DFT results

- 4H-silicon carbide, Pt interstitial defect (Pt$_\text{i}$), 4H polytype, charge -2, atom: C with 3 Si at 1.80 to 1.86 Å and 1 Pt at 2.04 Å, 2.0 Å from the defect: r²SCAN QTAIM atomic charge of C in the ground state -2.29 e, change in C Bader charge relative to the perfect crystal 0.44 e